Calculated properties

Q: What does r2SCAN+rVV10 give for the (102) surface of Ga4Sb3As [I-42m]?
A: The E_surf is 0.7 J m-2.

Task: estimate the r²SCAN result for a (0001)-oriented surface of hexagonal Ca6IrCu5As6 (calcium iridium copper arsenide) [No. 189].
Answer: E_surf 1.1 J m-2

Task: estimate the r²SCAN result for a (010)-oriented surface of orthorhombic GaSnTaO6 (gallium tin tantalum oxide) [No. 60].
Answer: E_surf 1.2 J m-2

Task: estimate the r2SCAN+rVV10 result for a (010)-oriented surface of orthorhombic Rb5Ba4Ta4O16 (rubidium barium tantalum oxide) [No. 65].
Answer: E_surf 0.1 J m-2

Q: What does GGA-PBEsol give for a (112)-oriented surface of tetragonal LaPaO4 (lanthanum protactinium oxide) [No. 141]?
A: The E_surf is 0.7 J m-2.

Task: estimate the r²SCAN result for the (001) orthorhombic intermetallic Hf3NiPt2 surface [No. 63] (spin-paired calculation).
Answer: E_surf 1.9 J m-2

Task: estimate the GGA-PBEsol result for a (013)-oriented surface of orthorhombic Mn3ZnB4 (manganese zinc boride) [No. 47].
Answer: E_surf 2.2 J m-2

Task: estimate the r²SCAN result for the (101) tetragonal Ba4Sm2Cu5SbO14 surface [No. 127].
Answer: E_surf 1.2 J m-2

Task: estimate the r²SCAN result for the (10-14) rhombohedral intermetallic Ca2Ir5Ga2 surface [No. 166].
Answer: E_surf 1.7 J m-2

Q: What does r²SCAN give for the (110) surface of IrCd4 [Im-3m]?
A: The E_surf is 0.9 J m-2.

Task: estimate the r²SCAN result for the (01-18) rhombohedral Na2La2Cd4As2Se3S2 surface [No. 160].
Answer: E_surf 0.4 J m-2

Q: What does r2SCAN+D4 give for the (134) surface of Au5Bi2Sb4 [C2/c]?
A: The E_surf is 0.6 J m-2.

Q: What does r²SCAN give for a (131)-oriented surface of orthorhombic AlIr2O6 (aluminum iridium oxide) [No. 60]?
A: The E_surf is 1.7 J m-2.

Task: estimate the r²SCAN result for the (110) tetragonal Lu6Mg5Ge5O24 surface [No. 122].
Answer: E_surf 1.7 J m-2

Q: What does r²SCAN give for the (210) B2 RuGa surface?
A: The E_surf is 2.2 J m-2.

Task: estimate the r2SCAN+rVV10 result for a (11-1)-oriented surface of monoclinic MoS3 (molybdenum(VI) sulfide) [No. 11] (remark: perhaps lowered by a distortion).
Answer: E_surf 0.1 J m-2

Q: What does r²SCAN give for the (11-2) monoclinic intermetallic Pt3InSn5 surface [No. 15]?
A: The E_surf is 0.6 J m-2.

Task: estimate the r²SCAN result for the (21-30) stillwellite-type barium borophosphate surface.
Answer: E_surf 0.7 J m-2

Task: estimate the r²SCAN result for a (0001)-oriented surface of trigonal Hf8N (hafnium nitride) [No. 164].
Answer: E_surf 2.2 J m-2

Q: What does r2SCAN+rVV10 give for the (001) monoclinic In23MoSe30S6 surface [No. 8]?
A: The E_surf is 0.4 J m-2.

Q: What does r²SCAN give for the (0001) trigonal Ti5Ge2Ta2N10 surface [No. 164]?
A: The E_surf is 0.1 J m-2.

Task: estimate the r²SCAN result for the (10-1) surface of Y5Ta2O12 [C2/m].
Answer: E_surf 1.3 J m-2

Task: estimate the r²SCAN result for the (110) tetragonal intermetallic Ca3Mg8RuRh3 surface [No. 139].
Answer: E_surf 1.0 J m-2

Task: estimate the r²SCAN result for the (001) tetragonal intermetallic Ni4Hg2Ga3 surface [No. 139] (spin-paired calculation).
Answer: E_surf 0.6 J m-2